We ran PBEsol on TaTe₄ (#124) (+0.8% axial strain in the [001] direction) (remark: without LO-TO splitting) and found that its maximum zone-center phonon frequency (no LO-TO splitting) is 181 cm⁻¹.